First-principles data

| compound | symmetry | case | method | effective volume of one added palladium atom [Å3] | change in total cell magnetisation on addition of one palladium atom [Bohr magnetons] |
|---|---|---|---|---|---|
| CuGa5O8 | F-43m, no. 216 | Pd_i | r2SCAN meta-GGA | 22.3 | 0.22 |